Crystal & System & Method & Remark & Result \\
\hline
gaseous GaCl(NMe2)2 & name: chlorobis(dimethylamido)gallium & binary-encounter-Bethe (BEB) theory on Hartree-Fock orbitals with an ωB97M-V threshold & not checked against measurements & total electron ionization (EI) cross-section maximum 20.8 Å²; electron energy at the peak of the ionisation cross section 76 eV \\
single Cu atom on a freestanding hexagonal-phase SiO2 bilayer, pristine & - & RPBE on r2SCAN+rVV10 geometries & not checked against measurements & activation energy for penetration of the sheet from its lowest-energy site 0.24 eV \\